Formula & Symmetry & System & Method & Calculated band gap E$_g$ [eV] \\
\hline
Sr$_2$Cu(010) slab & Pnma & film thickness 8.6 Å & HSE & 0.00 \\
CoAuSn$_4$(101) slab & P4/mmm & film thickness 3.7 Å & r²SCAN & 0.00 \\